Simulation summary

When a sheet of Sb is calculated with DFT-r2SCAN, the mean 2D Young's modulus is 35.84 N/m.
When a two-dimensional (2D) nanosheet of PbBi$_2$Te$_4$ is calculated with DFT-r2SCAN, the mean 2D Young's modulus is 75.42 N/m.
When a two-dimensional (2D) nanosheet of SnS$_2$ is calculated with DFT-PBEsol, the mean 2D Young's modulus is 70.40 N/m.
When a two-dimensional (2D) nanosheet of ScSbSe$_2$Te is calculated with MACE-MPA-0+D3(BJ) (machine-learned potential), the mean 2D Young's modulus is 57.78 N/m.
When a sheet of GeSSe is calculated with PET-OMat-S (machine-learned potential), the mean 2D Young's modulus is 56.75 N/m.
We ran DFT-r2SCAN on a two-dimensional (2D) nanosheet of HfSe$_2$ and found that its mean 2D Young's modulus is 73.55 N/m.
We ran DFT-PBE on a two-dimensional (2D) nanosheet of GaOCl and found that its mean 2D Young's modulus is 90.90 N/m.
We ran DFT-PBEsol on a two-dimensional (2D) nanosheet of ordered GaSe$_{0.5}$S$_{0.5}$ and found that its mean 2D Young's modulus is 75.99 N/m.
When a two-dimensional (2D) nanosheet of Tl$_2$Se is calculated with DFT-PBEsol, the mean 2D Young's modulus is 10.35 N/m.
When a two-dimensional (2D) nanosheet of GeTe is calculated with PW91, the mean 2D Young's modulus is 40.89 N/m.
We ran DFT-r2SCAN on a two-dimensional (2D) nanosheet of ordered SnS$_{0.5}$Se$_{1.5}$ (remark: doubtful: the cells may differ in a second way, such as a distortion that only some of them made, so their differences needn't come from the stated change) and found that its mean 2D Young's modulus is 66.43 N/m.
We ran MACE-MPA-0 (machine-learned potential) on a two-dimensional (2D) nanosheet of InBiPBr and found that its mean 2D Young's modulus is 22.89 N/m.
When a two-dimensional (2D) nanosheet of ZnSiBr$_6$ is calculated with PET-OMAD-S+D3(BJ) (machine-learned potential), the mean 2D Young's modulus is 26.59 N/m.
We ran PET-MAD-S 1.6 (machine-learned potential) on a two-dimensional (2D) nanosheet of TaS$_2$ and found that its mean 2D Young's modulus is 86.31 N/m.
When a two-dimensional (2D) nanosheet of SbOBr is calculated with PET-OMat-S (machine-learned potential), the mean 2D Young's modulus is 86.92 N/m.
We ran Stillinger-Weber (force field) on a sheet of MoS2 and found that its mean 2D Young's modulus is 97.69 N/m.
When a two-dimensional (2D) nanosheet of ordered Hf$_{0.5}$Zr$_{0.5}$Se$_{0.5}$S$_{0.5}$Te is calculated with MACE-MPA-0 (machine-learned potential), the mean 2D Young's modulus is 51.68 N/m.
We ran DFT (LDA) on a two-dimensional (2D) nanosheet of ordered In$_{0.5}$Ga$_{0.5}$S and found that its mean 2D Young's modulus is 70.96 N/m.
When a two-dimensional (2D) nanosheet of HfS$_2$ is calculated with DFT-PBE, the mean 2D Young's modulus is 77.64 N/m.
When a two-dimensional (2D) nanosheet of Sc$_2$Te$_3$ is calculated with DFT-PBE, the mean 2D Young's modulus is 62.27 N/m.
We ran DFT-PBE on a sheet of WSSe and found that its mean 2D Young's modulus is 88.76 N/m.
When a two-dimensional (2D) nanosheet of Bi$_2$Te$_3$ is calculated with PET-OMat-S (machine-learned potential), the mean 2D Young's modulus is 41.54 N/m.
We ran DFT-PBEsol on a two-dimensional (2D) nanosheet of SnSe$_2$ and found that its mean 2D Young's modulus is 61.38 N/m.
When a two-dimensional (2D) nanosheet of CaCl$_2$ is calculated with DFT-r2SCAN, the mean 2D Young's modulus is 25.67 N/m.
We ran rev-vdW-DF2 on a two-dimensional (2D) nanosheet of ordered W$_{0.5}$Mo$_{0.5}$Te$_2$ and found that its mean 2D Young's modulus is 84.31 N/m.
We ran DFT-PBE on a two-dimensional (2D) nanosheet of InSe and found that its mean 2D Young's modulus is 45.92 N/m.
When a two-dimensional (2D) nanosheet of PtTe$_2$ is calculated with DFT-PBE, the mean 2D Young's modulus is 58.97 N/m.
We ran PET-OMat-S (machine-learned potential) on a sheet of GaTe and found that its mean 2D Young's modulus is 53.46 N/m.
We ran PET-MAD-S 1.6 (machine-learned potential) on a two-dimensional (2D) nanosheet of In$_2$Te$_3$ and found that its mean 2D Young's modulus is 56.57 N/m.
We ran PET-OMAD-S (machine-learned potential) on a two-dimensional (2D) nanosheet of PbBr$_2$ and found that its mean 2D Young's modulus is 12.57 N/m.
When a two-dimensional (2D) nanosheet of Sn$_3$S$_5$Se is calculated with DFT-PBEsol, the mean 2D Young's modulus is 68.28 N/m.
We ran DFT-PBEsol on a sheet of SnPtS4 and found that its mean 2D Young's modulus is 79.72 N/m.